Task: estimate the r2SCAN result for LiPt₂Sc (110) (Fm-3m, #225).
Answer: γ_surf 1.33 J m-2

Task: estimate the PBEsol result for Sc3C2F (Cmcm).
Answer: shear modulus 107 GPa and Young's modulus 255 GPa

Task: estimate the r2SCAN result for Li₄S₅Zn₃ (100) (I-4m2, #119).
Answer: γ_surf 0.53 J m-2

Task: estimate the r2SCAN result for O₁₂Ta₂V₃ (Pbcn, #60) (remark: the magnetic order is undecided).
Answer: magnetization M 0.06 Bohr magnetons per atom

Task: estimate the r2SCAN result for the (110) surface of LiCu15InB15S32 (P1).
Answer: γ_surf 0.32 J m-2

Task: estimate the HSE06+D3 result for rock-salt CaS (Fm-3m).
Answer: calculated direct band gap 4.23 eV and density ρ 2.72 g/cm³
When it is measured, the smallest direct gap is 5.3 eV and the density is 2.6 g/cm³ (cubic).

Task: estimate the HSE06 result for Ag₃Al₄LiMg₄O₁₆Zn₄ (P1, #1).
Answer: calculated electronic band gap E_g with SOC included 2.66 eV

Q: What does band alignment (HSE06, as a correction to r2SCAN+rVV10) give for Al₅C₄N₅Si₄ (11-20) (P3m1, #156) (against: TiO2)?
A: The CBO with respect to rutile TiO₂ (HSE06, lowest-energy surface) is 1.03 eV, the HSE06 valence band offset E_v(rutile TiO₂) − E_v(material) is -3.42 eV and the limiting carrier injection barrier from rutile TiO₂ (HSE06) is -3.42 eV.

Task: estimate the r2SCAN result for a neutral Co monovacancy (VCo) in CoIr₃Ta₂ (I4₁md, #109) (Co-rich chemical potentials).
Answer: defect formation energy 2.05 eV

Task: estimate the r2SCAN result for C₃Ce₂Ta₂ (R-3m, #166).
Answer: cell volume per atom 15.4 Å3/atom

Q: What does r2SCAN give for N₆TaY₅ (C2/m, #12)?
A: The B_0 is 193 GPa.

Task: estimate the BEEF-vdW, on RPBE's structures result for Al₂C₃Ta₄ (0001) (P-3m1, #164) (slab: large).
Answer: E_ads(H) from BEEF-vdW -0.74 eV, E_ads(N) from BEEF-vdW -2.29 eV and difference in adsorption energies ΔE_ads(H) − ΔE_ads(N) at the BEEF-vdW level 1.54 eV